| Crystal | Space group | Case | Functional | Result |
|---|---|---|---|---|
| diamond-cubic Ge | Fd-3m | Sb on Ge's site next to Si on Ge's site | hybrid DFT (HSE06) | binding energy of the complex (positive means attraction) for Sb_Ge⁺ + Si_Ge⁰ ⇌ (Sb_Ge-Si_Ge)⁺ -0.01 eV |
| orthorhombic BIBO | - | neutral bismuth vacancy, Bi-rich conditions | DFT (r2SCAN) | formation energy before relaxation 9.22 eV; Δμ_tot 1 μB |